Calculations on the (111) surface of pyrite-type PdSb₂ (11.2 Å thick film) with DFT (PBEsol) yield an average nearest-neighbour interatomic distance of 2.665 Å, an extent of the slab's atomic coordinates along the surface normal of 10.12 Å and a minimum nearest-neighbour distance of 2.619 Å.
With HSE06@PBE, we obtain for the (010) surface of MgCdZn2O4 [Cm] (6.7 Å film) an ionization potential of 7.13 eV.
Calculations on the (010) surface of monoclinic GeNi₂Si [P2₁/m] (5.1 Å thick film) with DFT (PBE) yield a DOS near EF (about ±0.2 eV) of 0.539 states/eV per atom.
With DFT (PBE), we obtain for the (0001) surface of trigonal O₂Sn [P3₂21] (8.5 Å thick film) a specific surface energy of 0.39 J/m2.
Calculations on orthorhombic HfO₅W [Pmc2₁] with HSE06@PBE yield a theoretical band-gap energy of 2.64 eV.
With DFT (PBE), we obtain for the (11-20) surface of hexagonal C₂NbSi [P6₃mc] (8.0 Å thick film) (remark: doubtful: it includes the strain energy of another functional's geometry) a specific surface energy of 1.72 J/m2.
With DFT (PBEsol), we obtain for the (10-10) surface of NbC [P63/mmc] (8.0 Å film) a DOS near EF (about ±0.2 eV) of 0.469 states/eV per atom.
Calculations on orthorhombic BaHf₂O₆Sr [Cmmm] with SCAN (remark: doubtful: it includes the strain energy of another functional's geometry) yield a formation enthalpy of -3.74 eV per atom.
Calculations on v_S⁰ (site 2 of 5) in monoclinic Hg₂S₅Zn₃ [Cm] (30-atom cell, μi = μi(pure element)) with DFT (PBEsol) yield an energy of formation of 3.71 eV.
With DFT (r2SCAN), we obtain for orthorhombic C₃NbTa₂ [Immm] (remark: doubtful: it includes the strain energy of another functional's geometry) an E_mix (ref. TaC and NbC, both Fm-3m) of -4.640 meV/atom.
Calculations on Al substituting for Sn in Ag6InSn [P4/mmm] (1 in 4) with DFT (PBEsol) (remark: doubtful: it includes the strain energy of another functional's geometry) yield a substitutional energy of -0.16 eV.
With HSE06@PBE, we obtain for the (110) surface of GaSb-I (17.1 Å thick film) a theoretical band-gap energy of 0.99 eV. When bulk GaSb (zincblende, F-43m) is measured, the band gap is 0.75 eV (300 K).
Calculations on the (100) surface of MnSTe [Pca21] (5.9 Å film) with DFT (PBEsol) yield a workfunction of 4.58 eV.
Calculations on W_Ti⁰ in monoclinic TiW₇ [P2/m] (Ti-rich case, periodic cell with 32 atoms) with PET-OMat-S (machine-learned potential) yield an energy of formation of 0.16 eV.
Calculations on In_N⁰ (site 1 of 6) in trigonal Al₂Ga₃InN₆ [P3m1] (36-atom supercell) with DFT (PBEsol) yield an average nearest-neighbor outward relaxation at the defect site of 0.442 Å and a largest displacement of a host atom of 0.824 Å.
With rev-vdW-DF2, we obtain for v_Se⁰ (next to 3 Ti) in trigonal HfSe₄Ti [P-3m1] (24-atom cell, μi = μi(pure element)) an energy of formation of 2.68 eV.
With WC, we obtain for rhombohedral CeIr₉La₂ [R3m] (remark: doubtful: the average over energy may be far from the value at the Fermi level itself, and can even change the other way) a DOS near EF (about ±0.4 eV) of 1.176 states/eV per atom.
Calculations on rhombohedral GaInSe₂ [R3m] with DFT (PBEsol) yield a theoretical smallest valence-to-conduction band gap at the same k-point of 0.262 eV.
Calculations on In substituting for Sn in ZrSnS3Se [P3m1] (1 in 4) with DFT (LDA) (remark: doubtful: it includes the strain energy of another functional's geometry) yield a substitutional energy of 0.33 eV.
Calculations on N_O (4-fold site) in monoclinic NbO₄Y [P2/c] (substitution level 1/16) with DFT (PBE) yield a substitutional energy of 5.11 eV.
Calculations on a (110) surface slab of HfS₄Sn (approximately 8 Å thick, {100} in cubic notation, with selenium replacing the outermost sulfur) with HSE06@PBE yield a theoretical band-gap energy of 1.64 eV.
With r2SCAN+D4, we obtain for tetragonal CZn₂ [P4₂/mnm] a DOS near EF (about ±0.2 eV) of 0.082 states/eV per atom.
With DFT (r2SCAN), we obtain for the (110) surface of zinc-blende HgSe [F-43m] (8.7 Å thick film) a specific surface energy of 0.16 J/m2.
Calculations on As substituting for O (site 1 of 5) in WReO6 [Pmma] (4.17% As) with DFT (r2SCAN) yield a DOS near EF (about ±0.4 eV) of 0.205 states/eV per atom.
Calculations on scheelite-type GeHfO₄ with HSEsol yield a theoretical widest band gap in the vicinity of the Fermi level of 5.861 eV and a theoretical E_gap (HOMO-LUMO) of 5.861 eV.
Calculations on an isolated sheet of monoclinic SSe₃Sn₂ [Pc] (1 monolayer) with r2SCAN+D3(BJ) (remark: doubtful) yield an electron effective mass m* of 0.34 m_0.
With RPBE, we obtain for Cd_In (6-fold site) in monoclinic GaInS₃ [Cm] (doped with 25% cadmium) a net μ_spin per cell of 1 Bohr magnetons and a largest atomic spin magnetic moment of 0.307 Bohr magnetons.
Calculations on InBeN [Cmce] with DFT (PBEsol) yield a theoretical band-gap energy of 0.00 eV.
Calculations on the (10-10) surface of lonsdaleite-type Sn (H-passivated thin film, t = 8.0 Å) with DFT (PBEsol) yield a nucleus-to-nucleus film thickness excluding hydrogen atoms of 5.209 Å and a minimum pair distance r_min (H atoms omitted) of 2.808 Å.
With DFT (PBEsol), we obtain for orthorhombic CaCl₂ [Pnnm] a polarization-averaged long-wavelength refractive index of 1.690. Experimentally, it has a refractive index of 1.605 (hydrophilite, at 589 nm).
With rVV10, we obtain for the (0001) surface of trigonal Mo₂Nb [P-3m1] (14.0 Å thick film) a workfunction of 4.16 eV.
With DFT (LDA), we obtain for the (001) surface of tetragonal HfN₃Zr₂ [I4/mmm] (13.7 Å thick film) (remark: doubtful: it includes the strain energy of another functional's geometry) a specific surface energy of 1.87 J/m2.